When the (30-32) symmetric tilt grain boundary about the [1-210] axis in hcp Hf is calculated with r2SCAN (remark: this method missed its lab check), the GB energy is 0.783 J/m^2 and the excess volume divided by interface area, δV is 0.29 Å.